DFT results

| compound | symmetry | system | theory | calculated electronic band gap [eV] |
|---|---|---|---|---|
| MgCd2Se3 | Imm2 | (010) surface, 19.2 Å film | HSEsol | 2.27 |